When AlMeCl2 adsorbed on Si(100)-(2×1), with one OH and one H on each dimer, and every OH on the same side of the row (not dissociated, surface concentration 0.85E14 cm-2) is calculated with r2SCAN+rVV10 (remark: not checked against measurements; counts from the monomer, though the vapour can be largely dimers), the adsorption energy (negative if bound) is -1.82 eV.
We ran r2SCAN+rVV10 on CF3COOH on amorphous SiO2 carrying OSiMe3 and OH at 2.1 and 2.1 per nm², respectively (not dissociated, surface concentration 0.69E14 cm-2) (remark: not checked against measurements; one small patch, and a learned potential made the glass; the surface is metastable, as it has a lower form; at best metastable, as a reacted form is lower in r2SCAN+rVV10) and found that its adsorption energy (negative if bound) is -0.83 eV.
When RuCp2 adsorbed on β-Si3N4(0001) with 6.0 OH and 6.0 NH per nm² (not dissociated, surface concentration 0.67E14 cm-2) is calculated with RPA@PBEsol//r2SCAN+rVV10 (remark: not checked against measurements; the surface is metastable, as it has a lower form), the adsorption energy (negative if bound) is -0.45 eV.
We ran ωB97M-V//r2SCAN+rVV10 on CO2 on clean MgO(100) (not dissociated, surface concentration 0.71E14 cm-2) and found that its adsorption energy (negative if bound) is -0.75 eV.
We ran RPBE-D3//r2SCAN+rVV10 on XeF2 on Ge(100)-(2×1) with each dimer atom capped by a single H (not dissociated, surface concentration 0.78E14 cm-2) (remark: not checked against measurements; at best metastable, as a reacted form is lower in r2SCAN+rVV10) and found that its adsorption energy (negative if bound) is -0.14 eV.
When EtOH adsorbed on Ru(0001), with a full layer of H in fcc hollows (not dissociated, surface concentration 0.99E14 cm-2) is calculated with r2SCAN+rVV10 (remark: not checked against measurements), the adsorption energy (negative if bound) is -0.39 eV.
We ran optB88-vdW//rev-vdW-DF2 on H2O adsorbed on Ir(111) with an O precoverage of 5.8 nm⁻² (cell cross-section 1.03 nm^2) (remark: the same calculation in rev-vdW-DF2 missed its lab check on clean surfaces) and found that its adsorption energy (negative if bound) is -0.80 eV and its change in adsorption energy from the clean surface (positive if weaker) is -0.27 eV.
We ran RPBE-D3//r2SCAN+rVV10 on SiCl2 adsorbed on hydroxylated m-HfO2(-111), 2.3 terminal + 2.3 bridging OH nm⁻² (not dissociated, surface concentration 0.76E14 cm-2) (remark: not checked against measurements; at best metastable, as a reacted form is lower in r2SCAN+rVV10) and found that its adsorption energy (negative if bound) is -1.41 eV.
When HNEtMe adsorbed on bare TiN(100) (not dissociated, surface concentration 0.86E14 cm-2) is calculated with vdW-DF2 (remark: the same calculation in r2SCAN+rVV10 missed its lab check), the adsorption energy (negative if bound) is -0.93 eV.
When RuCpEt(CO)2 adsorbed on hydroxylated anatase TiO2(001), with 4.7 terminal OH per nm² (not dissociated, surface concentration 0.78E14 cm-2) is calculated with ωB97M-V//r2SCAN+rVV10 (remark: not checked against measurements; the real surface's reconstruction is left out), the adsorption energy (negative if bound) is -0.85 eV.
We ran r2SCAN+rVV10//rev-vdW-DF2 on Rh(211) with adsorbed POF3 (remark: the same calculation in rev-vdW-DF2 missed its lab check; some starts fell apart, so it may be short-lived; the slab's lower magnetic state isn't used) and found that its adsorption energy (negative if bound) is -1.05 eV and its formation energy (against H2O(g), PH3(g), HF(g) and H2(g)) is -3.09 eV.
When Mo(111) with adsorbed CH3F is calculated with r2SCAN+rVV10//rev-vdW-DF2 (remark: the same calculation in rev-vdW-DF2 missed its lab check), the adsorption energy (negative if bound) is -0.52 eV and the formation energy (against CH4(g), HF(g) and H2(g)) is 0.68 eV.
We ran rev-vdW-DF2 on H2S on the bare cobalt (0001) surface (not dissociated, surface concentration 1.19E14 cm-2) (remark: the same calculation in r2SCAN+rVV10 missed its lab check; at best metastable, as a reacted form is lower in r2SCAN+rVV10) and found that its adsorption energy (negative if bound) is -0.80 eV.
We ran optB88-vdW//rev-vdW-DF2 on SiH4 on the Si-terminated IrSi(011) surface (axes b < a < c) (remark: the same calculation in rev-vdW-DF2 missed its lab check; some starts fell apart, so it may be short-lived) and found that its adsorption energy (negative if bound) is -0.28 eV.
When W(NtBu)2(NMe2)2 adsorbed on bare bixbyite In2O3(111) (not dissociated, surface concentration 0.56E14 cm-2) is calculated with rev-vdW-DF2//r2SCAN+rVV10 (remark: not checked against measurements), the adsorption energy (negative if bound) is -2.07 eV.
When Si2H6 adsorbed on the amorphous Al2O3 surface carrying 7.2 OH per square nanometre (not dissociated, surface concentration 0.90E14 cm-2) is calculated with rev-vdW-DF2//r2SCAN+rVV10 (remark: not checked against measurements; one small patch, and a learned potential made the glass; the surface is metastable, as it has a lower form), the adsorption energy (negative if bound) is -0.55 eV.